DFT results

## N3NbTiZr in Imm2, (010) surface plane, 4.4 Å thin film
PBE results
work function: 2.8 eV

## N8Si3Zr3 in R3, point defect S_N (next to 3 Zr), with 6.25% sulfur
PBEsol results
remark: doubtful: the moment doesn't fit the electron count, so bands are partly filled on this k-mesh
net spin moment of the cell: 0.509 μB
largest spin moment on one atom: 0.070 μB

## hcp Li
SCAN results
density of states within about 0.4 eV of the Fermi level: 0.425 states/eV per atom

## AlBeGaO4 in P21/m
r2SCAN results
hole mass (harmonic mean over directions): 2.625 m_e
energy of mixing from BeGa2O4 and BeAl2O4 in the P21/m structure: 6.259 meV/atom

## ClHLi2 in R-3m, (11-20) surface plane, 11.6 Å thin film
r2SCAN results
surface energy: 0.3 J/m2

## NiSiV in F-43m
MACE-MPA-0 (machine-learned potential) results
longitudinal speed of sound in a polycrystal: 6.693 km/s
transverse speed of sound in a polycrystal: 3.314 km/s
elastic Debye temperature: 462.6 K

## Ge2LaNi2 in I4/mmm, neutral point defect V_Ni, cell size N_atoms = 25
PBEsol results
remark: doubtful: the average over energy may be far from the value at the Fermi level itself, and can even change the other way
density of states within about 0.4 eV of the Fermi level: 0.750 states/eV per atom

## ordered Si0.5Ge0.375Sn0.125 in P3m1
PBEsol results
density of states within about 0.4 eV of the Fermi level: 0.108 states/eV per atom